formula  symmetry  case  functional  atomic volume [Å3/atom]
TiCrN2  P4/mmm  (110) plane strained biaxially by +1.2%  PBEsol  9.1
Pb2SnHgTe4  P4mm  -  PBEsol  31.3